Compound & Symmetry & Method & Remark & Mixing energy relative to GaAl$_3$O$_6$ and GaSc$_3$O$_6$ in the R3 structure [meV per atom] \\
\hline
GaSc2AlO6 & R3 & DFT (PBE) & doubtful: it includes the strain energy of another functional's geometry & 20.56 \\